First-principles data

formula; system; theory; remark; result
N on O's site near the interface of amorphous Al2O3 on amorphous InGa3Zn2O8; 0.2 Å into the amorphous InGa3Zn2O8 from interface 1, at a site bonded to 1 Al + 1 Ga + 1 Zn; HSE06; "one site in one model; the glass itself may hold the carrier; includes a wider rearrangement of the stack; not converged with the cell's size; this method missed its lab check"; "transition level above valence band of amorphous InGa3Zn2O8 (+2/0) 2.30 eV; transition level below conduction band of amorphous InGa3Zn2O8 (+2/0) 0.56 eV; transition level above valence band of amorphous Al2O3 (+2/0) 2.04 eV; transition level below conduction band of amorphous Al2O3 (+2/0) 3.40 eV"
N_O defect near the interface between amorphous HfO2 and the amorphous InGa3Zn2O8 beneath it; 3-coordinated site (all Hf) in amorphous HfO2, 1.1 Å away from interface 1; r2SCAN; "one site in one model; a metastable level in HSE06; includes a wider rearrangement of the stack; not converged with the cell's size; the same calculation in HSE06 missed its lab check"; "transition level above valence band of amorphous InGa3Zn2O8 (+2/+1) 1.48 eV; transition level above valence band of amorphous InGa3Zn2O8 (+1/0) 1.42 eV"